DFT results

At the DFT-r2SCAN level, ZrMnSi in Pnma, No. 62 shows an energy gain of noncollinear order over the lowest collinear state of 0.0 meV per magnetic atom, a non-collinear energy gain ΔE at fixed cell and atomic positions of 0.0 meV per magnetic atom, an energy lowering from the most stable planar or collinear to a non-coplanar spin structure of 0.0 meV per magnetic atom, a stabilisation energy of the lowest-energy order found (collinear or non-collinear) with respect to the candidate's own magnetic order of 0.0 meV per magnetic atom, a net magnetization per magnetic atom after relaxation of the spin directions of 0.00 Bohr magnetons and a magnetization allowing for noncollinear spins of 0.00 T.